Simulation summary

compound & system & method & remark & segregation energy relative to a substitutional site in bulk Ru (negative = favorable segregation) [eV] \\
\hline
Ag at the (20$\bar{2}$1)[1$\bar{2}$10] symmetric tilt grain boundary of hcp Ru & solute swapped for a Ru atom 1.3 Å from the plane of the boundary, one per 0.72 nm² of boundary area & r²SCAN & this method missed its lab check & -0.55 \\